Computed values

We ran scalar-relativistic PBE0 on an isolated neutral S–Sc atom pair (lowest electronic state found, classical scattering by the repulsive part of the potential, by centre-of-mass energy) (remark: not checked against measurements) and found that its diffusion cross-section Q⁽¹⁾ at E = 100 eV is 3.28 Å², its diffusion cross-section Q⁽¹⁾ at E = 300 eV is 1.94 Å², its diffusion cross-section Q⁽¹⁾ at E = 1000 eV is 0.876 Å² and its diffusion cross-section Q⁽¹⁾ at E = 3000 eV is 0.384 Å². We ran PBEsol (partly with r2SCAN force constants) + T-matrix and Boltzmann transport on Ga on C's site in 4H-SiC in P63mc (4H polytype, hexagonal (h) C site, charge +2, 3 unpaired electrons, no free-carrier scattering, averaged over directions) (remark: the same calculation in r2SCAN missed its lab check on dopants that give free carriers; the defect's scattering is probably a little low; leaves out scattering by the defect's spin or reorientation; from a small supercell, whose images affect the defect strongly) and found that its κ_ph (T = 300 K, n_def = 1 × 10¹⁷ cm⁻³) is 420 W/m·K, its k_L (300 K, defect conc. 1e18 cm⁻³) is 390 W/m·K, its lattice thermal conductivity κ_l (300 K, 1e19 defects/cm³) is 303 W/m·K and its κ_L at 300 K with 1 × 10²⁰ defects/cm³ is 155 W/m·K. When interstitial ruthenium in arsenic(III) selenide (As2Se3) in C2/m, no. 12 is calculated with r2SCAN+rVV10, the Q_Bader(Ru), q = +2 is 0.38 e and the Q_Bader(Ru), q = 0 is 0.23 e. When the reaction Mo(CO)6 → Mo(CO)5* + CO* at a full inhibitor layer of ethanethiol (bound by EtSH → C2H5S* + ½ H2; 6.1 per nm²), less one molecule per cell, on clean (110) surface of tungsten (1.48 nm² cell) is calculated with optB88-vdW//r2SCAN+rVV10 (remark: not checked against measurements; the inhibitors move aside, over an unknown barrier; the top may be a constrained point on the way into the layer), the transition-state energy referenced to the reactants at infinite separation is -0.16 eV and the transition-state destabilization by the inhibitor (positive if raised), inhibited minus uninhibited surface at their respective best sites is 4.34 eV. We ran vdW-DF2 on octafluorocyclobutane adsorbed on bare cubic TaN(100), distorted (coverage 0.65 per nm², reacted: split into C4F6 (on Ta) and 2 × F (on Ta), 2 C-F bonds opened) (remark: the thin slab distorts; the surface is metastable, as it has a lower form) and found that its shortest F-Ta bond length between adsorbate and surface is 1.96 angstrom. We ran DD-RSH-CAM on interstitial fluorine in monoclinic gallia (remark: a lower state may be missing; the guest may have taken a host atom's site; the host's gap may be too wide; this method missed its lab check) and found that its trap level E_t − E_v (1+/2+) is 2.22 eV, its trap depth E_c − E_t (1+/2+) is 3.54 eV, its trap level E_t − E_v (1-/1+) is 3.01 eV and its trap depth E_c − E_t (1-/1+) is 2.75 eV. We ran PBE0-D3(BJ) on the gas-phase reaction InCl2(NEtMe) → InCl2 + NEtMe (remark: not checked against measurements) and found that its bond dissociation enthalpy, ΔH_298 is 216.2 kJ mol⁻¹ and its reaction entropy change at 298 K, 1 bar is 188 J/(mol K). We ran HISS on interstitial H near the interface of SiO2 on Si(001) (model 2) (0.4 Å into the Si from interface 2, bonded to 2 Si at charge +1, bonded to 1 Si at charge -1) (remark: one site in one model; a metastable level in HSE06; the same calculation in HSE06 missed its lab check) and found that its (0/-1) charge transition level above the Si VBM is 1.11 eV. When WF6/α-cristobalite SiO2(101), single-silanol density 4.9 nm⁻² (coverage 0.61 per nm², intact) is calculated with HSE06-D3//r2SCAN+rVV10 (remark: the same calculation in r2SCAN+rVV10 missed its lab check), the adsorbate binding energy E_b (more negative = stronger binding) is -0.40 eV. We ran r2SCAN on a defect pair of a substitutional boron dopant and interstitial copper in elemental silicon (Si) (charge 0, C3v symmetry, local vibrational mode: the only one found about its light atoms) (remark: further local modes may be missing) and found that its harmonic vibrational frequency shift on substituting ¹⁰B for the defect's ¹¹B is 30.1 cm^-1 and its Δω_harm (²⁸Si→³⁰Si, one Si at 2.06 Å from defect B) is -2.1 cm^-1. We ran r2SCAN+rVV10 on the clean InP(110) surface after uptake of 4.1 Cl atoms/nm² (1.47 nm² cell) (remark: a rebuilt layer, which a real surface needn't reach) and found that its back bonds broken per computational cell is 5. When amorphous gallium zinc oxide (2:1 Ga:Zn) with one O replaced by N (at an O site originally bonded to Ga at 1.85 Å, Ga at 2.03 Å, Zn at 2.12 Å, Zn at 2.15 Å, Fermi level at the conduction band minimum, against ½N2 and ½O2) is calculated with HSE06 (remark: a learned potential made the glass; not checked against measurements, and a related check on crystals missed; a single hole may be bound too weakly; one site in one model), the formation energy of the defect in the 0 charge state is 4.71 eV. We ran transition-state theory on r2SCAN+rVV10 on the reaction TiCl4 → TiCl2* + Cl* + Cl* (in which further bonds part too) on clean (110) surface of molybdenum (1.12 nm² cell, gas at 10 Pa) (remark: this method missed its lab check on sticking probabilities; a higher saddle may lie on the way; an unconfirmed saddle; other bonds change too; the adsorbed molecule has a nearly broken bond; the product can fall back, so it assumes a further step that takes 1 s; the saddle may be that of another motion; with estimated vibrations) and found that its common logarithm of the net per-site reaction rate in s⁻¹ at 150 °C, competition from other reactions ignored is 0.9, its common logarithm of the net per-site reaction rate in s⁻¹ at 250 °C, competition from other reactions ignored is 0.6, its common logarithm of the net per-site reaction rate in s⁻¹ at 350 °C, competition from other reactions ignored is 0.4 and its common logarithm of the net per-site reaction rate in s⁻¹ at 450 °C, competition from other reactions ignored is 0.2. When F trapped at a vacancy of N in titanium mononitride (TiN) in Fm-3m, no. 225 (F next to 6 Ti and 12 N) is calculated with r2SCAN, the partial charge on fluorine from Bader analysis is -0.90 e and the volume of the F atom's Bader basin is 10.1 Å^3. When the reaction GaCl3(g) → GaCl2* + Cl* (dissociative adsorption; GaCl2 goes to the Ge atom and Cl to the Si atom) at the two atoms of one dimer (bare Si and bare Ge) on otherwise H-covered Si(001)-2×1 (2.36 nm² cell) is calculated with r2SCAN+rVV10, the zero-point correction to ΔE_rxn, from the separated reactants to the product is 0.04 eV. When an adatom of H on free-standing monolayer MoSi2N4 is calculated with HSE06 (remark: a shallow level, mostly set by the cell's size; depends on the cell's size; one charge is never the lowest in HSE06 (negative U); such values missed their lab check), the trap level E_t − E_v (0/1+) is 1.86 eV, the trap depth E_c − E_t (0/1+) is 0.43 eV and the charge-state transition energy E(+1/0) on the absolute vacuum scale is -3.94 eV. We ran r2SCAN on an H atom (neighbours Ga at 1.66 Å (which has 3 O), In at 1.98 Å (3 O); nearest O at 2.77 and 2.80 Å) at an O vacancy holding one H (charge 0; as H on metal; the missing O was bonded to 2 In and 1 Ga; nearest metals Ga at 1.8 Å, In at 2.0 Å, In at 3.0 Å, Zn at 3.1 Å and In at 3.8 Å) in low-density amorphous structure of InGaZnO4 at 4.75 grams per cubic centimetre (remark: a learned potential made the glass; this form is never the stable one in HSE06) and found that its atomic s spin population ρ_s in the PAW sphere is 0.001 electrons. We ran scalar-relativistic r2SCAN on an isolated neutral He–Pb atom pair (lowest electronic state found, the interaction energy over the bare nuclei's repulsion) (remark: not checked against measurements) and found that its screening function of the repulsive pair potential at 0.35 Å is 0.113, its screening function of the repulsive pair potential at 0.4 Å is 0.0918, its screening function of the repulsive pair potential at 0.45 Å is 0.0749 and its screening function of the repulsive pair potential at 0.5 Å is 0.0617. When an Al atom (bonded to 4 O at 1.72 to 2.02 Å; 1.8 Å from the defect's centre; 1.6 Å into the amorphous Al2O3 from the interface) at an O vacancy (charge 0; 1.9 Å into the amorphous Al2O3 from the interface) in a stack of non-crystalline HfO2 layer over a non-crystalline Al2O3 underlayer is calculated with HSE06 ΔSCF (remark: atoms' shifts narrowly missed their lab check; one small model of the interface; the frozen core made Al's shifts 12% off in test molecules), the Al 2p binding energy shift relative to the average inside the defect-free amorphous Al2O3 is -1.08 eV. We ran PBEsol (partly with r2SCAN force constants) + T-matrix on gadolinium at the gallium position in gallium(III) nitride (GaN) (neutral) (remark: not checked against measurements; from a small supercell, whose images affect the defect strongly) and found that its resonance frequency for phonon scattering is 2.5 THz. We ran rev-vdW-DF2 on Ru(CH3)(CO)(a) → Ru(CO)(a) + CH3(a) on the ruthenium (0001) surface (remark: this method puts whole depositions too far uphill) and found that its reaction energy relative to isolated adsorbed species, without coadsorbate interactions is -0.01 eV. When B on S's site in Ge4Se3S in P-1 (an ordered alloy) is calculated with HSE06, the max. stable charge state q is 1 e and the lowest thermodynamically stable charge state is -3 e. We ran transition-state theory on optB88-vdW//r2SCAN+rVV10 on the reaction O-H* + Hf(NMe2)4 → O-Hf(NMe2)3* + HNMe2 (Hf(NMe2)4 = tetrakis(dimethylamido)hafnium) at a full inhibitor layer of hexafluoroacetylacetone (enol) (bound by Hhfac + OH* → C5HO2F6* + H2O; 2.5 per nm²) on amorphous HfO2 with 6.7 OH per nm² (1.19 nm² cell, gas at 10 Pa) (remark: not checked against measurements; a surface atom is drawn up, over an unknown barrier; an unconfirmed saddle; one patch of a glass that a learned potential made; with estimated vibrations) and found that its activation energy for reaction out of the adsorbed state from the Arrhenius equation at 250 °C is 2.16 eV, its log10 k_fwd (k_fwd in s⁻¹, adsorbed reactant) at 250 °C is -10.9, its log10(k_−1/s⁻¹) for the reverse step at 250 °C is 9.1 and its log10 of the reactive sticking coefficient at 250 °C is -22.3. When a single N2 molecule in an interstitial position in amorphous 2:1 In-Ga oxide (at a site beside a void where it rests at charge 0 as an N2 molecule, with N bonded to In at 2.58 Å, and N bonded to no metal, Fermi level at the conduction band minimum, against N2 gas) is calculated with HSE06 (remark: a learned potential made the glass; not checked against measurements; without dispersion; one site in one model; includes a lasting rearrangement of the glass), the formation energy of the defect in the 0 charge state is 1.10 eV.